Calculated properties

With SCAN+rVV10, we obtain for Fe13Sn2Ge [P4/mmm] (remark: doubtful: it includes the strain energy of another functional's geometry) an energy of mixing from Fe13Ge3 and Fe13Sn3 in the Pm-3m structure of 10.70 meV/atom.